Computed values

At the r²SCAN level, BaLa$_2$F$_8$ in No. 123 shows a valence-band hole effective mass within the ab plane of 2.8 m₀. According to HSE, Na3PrY2Te6 in C2/m (remark: 4f levels left out) has a theoretical energy gap of 1.8 eV. According to r²SCAN, YBiO$_2$S in No. 11 has an EFG tensor eigenvalue V$_{zz}$ for Y of 4.10 ×10²¹ V/m², an Y-site field-gradient asymmetry parameter of 0.18, an EFG tensor eigenvalue V$_{zz}$ for Bi of -28.2 ×10²¹ V/m², a Bi-site field-gradient asymmetry parameter of 0.26, an abs(C$_Q$) for Bi of 288 MHz and a frequency of the uppermost Bi NQR line of 47.7 MHz. At the r2SCAN+rVV10 level, MgGeBr$_4$ in No. 12 shows a mean atomic volume of 28 Å3/atom. According to r²SCAN, Ta3CoGa2C in Fd-3m has a Ga 4p orbital occupancy per atom of 2.5, a band center ε_4p − E$_F$ of occupied Ga states of -3.90 eV, a C 2p orbital occupancy per atom of 3.3 and a band center ε_2p − E$_F$ of occupied C states of -5.01 eV. At the r2SCAN+U level, CaBiNiO$_5$ in No. 14 shows an abs(C$_Q$) for Bi of 233 MHz, a frequency of the uppermost Bi NQR line of 36.6 MHz, an EFG tensor eigenvalue V$_{zz}$ for Ni of -13.6 ×10²¹ V/m², a Ni-site field-gradient asymmetry parameter of 0.28, an abs(C$_Q$) for Ni of 53.3 MHz and a frequency of the uppermost Ni NQR line of 27.0 MHz. According to r²SCAN, CaRh$_2$Bi$_2$ in No. 11 has a mean net atomic charge of Ca from Bader analysis of 1.45 e, a mean net atomic charge of Rh from Bader analysis of -0.78 e and a mean net atomic charge of Bi from Bader analysis of 0.06 e. According to r2SCAN+rVV10 shifted to the HSE06 gap, EuIBr in No. 62 has an E$_{onset}$ (direct absorption, α = 1/μm) of 3.28 eV, a theoretical absorption onset energy minus bandgap of 0.18 eV, an E$_{onset}$ (direct absorption, α = 10/μm) of 4.30 eV, an α$_{dir}$(589 nm) of 0.00 per μm and an ideal solar cell efficiency for a 0.5 μm thick absorber with direct absorption only of 2.2 %.